DFT results

Crystal  Functional  Depth of the first electron [eV]  Correlation energy U [eV]  Binding energy [eV]
4-fold vacancy in HfO2 (Δμ(O) = −4.5 eV)  Ours   (r2SCAN, Freysoldt)  2.15  0.404  0.000